Crystal; Case; Method; Remark; Log10 of the rate constant of crossing the barrier in s⁻¹ (from the adsorbed state, 100 °C); Log10 of the rate constant of crossing the barrier in s⁻¹ (from the adsorbed state, 200 °C); Log10 of the rate constant of crossing the barrier in s⁻¹ (from the adsorbed state, 300 °C); Log10 of the rate constant of crossing the barrier in s⁻¹ (from the adsorbed state, 400 °C)
(101) surface of α-cristobalite SiO₂ with 4.9 Q³ silanols per nm²; "reaction O-H* + [Cu(iPr-amd)]2 → O-Cu2(iPr-amd)* + HiPr-amd (first ligand exchange; iPr-amd = N,N'-diisopropylacetamidinato), 1.63 nm² cell"; transition-state theory on rev-vdW-DF2//r²SCAN+rVV10; "r2SCAN+rVV10 missed its lab check on barriers; the products lie above the transition state"; 7.7; 8.7; 9.3; 9.8